DFT results

Calculations on I1 S1 Sc1 [P3m1, trigonal] with r2SCAN+D4 yield a calculated density of 4.01 g/cm3 and an energy relative to competing phases of 76 meV per atom.